ZnTeO3 (space group R-3) by HSE => calculated band gap Eg 4.25 eV
YPdPb (space group F-43m, No. 216) by r²SCAN+rVV10 => V/N 24.6 Å^3/atom
ZrTiC2(10-14) slab (space group R-3m, No. 166) by PET-MAD, on a structure that it relaxed and DFT didn't => C adsorption energy from a machine-learned potential (structure relaxed with the same potential) 1.34 eV
NiCuBe6 (space group P-6m2, No. 187) by GGA-PBE => ρ_calc 4.21 g/cm³, energy relative to the most stable decomposition products 58 meV per atom, crystal binding energy relative to isolated atoms 4.00 eV/atom, electronic DOS g(EF) 0.29 per eV per atom